TiIrO4 [Cmmm, orthorhombic], Cl atom occupying an O lattice site (next to 1 Ir and 2 Ti), 1 in 16
functional: PBEsol
lattice parameter a: 6.563 Å
cell parameter along the b axis: 6.384 Å
unit-cell edge length c: 3.122 Å
mean dopant-site bond length (CN = 3): 2.346 Å
volume change per atom: 3.053 %

ordered Ga0.25Al0.75P0.5As0.5 [Pm, monoclinic]
functional: r²SCAN
lattice parameter a: 6.820 Å
cell parameter along the b axis: 3.939 Å
unit-cell edge length c: 6.822 Å
conventional unit cell angle β: 109.4 °

(11-20)-oriented Ti4C3N surface [R-3m, rhombohedral], 7.6 Å film
functional: BLYP
remark: doubtful: it includes the strain energy of another functional's geometry
surface energy per unit area: 3.01 J m⁻²

(100)-oriented Co2Cu surface [I4/mmm, tetragonal], 3.8 Å film
functional: PBE
surface energy per unit area: 2.13 J m⁻²